Simulation summary

compound & space group & system & functional & result \\
\hline
cubic Co2AlGe & Fm-3m & neutral aluminum-on-germanium antisite, periodic cell with 32 atoms & optB86b-vdW & density of electronic states g(E) within roughly 0.4 eV on either side of the Fermi level 0.514 states/eV per atom; spin polarisation near the Fermi level 18.49 %; net spin magnetization integrated over the cell 8.625 μB; highest spin moment of any atom 0.575 μB \\
trigonal Ba2SrAg6 & P-31m & neutral interstitial carbon atom, periodic cell with 27 atoms & GGA-PBEsol & density of electronic states g(E) within roughly 0.4 eV on either side of the Fermi level 0.426 states/eV per atom \\
rhombohedral Zr2Nb3Fe & R-3m & tin at the niobium position, 1 of 12 replaced & r²SCAN & density of electronic states g(E) within roughly 0.4 eV on either side of the Fermi level 0.799 states/eV per atom \\
tetragonal TaV2W2Si10 & I4/mmm & - & HSE06 & density of electronic states g(E) within roughly 0.4 eV on either side of the Fermi level 0.222 states/eV per atom \\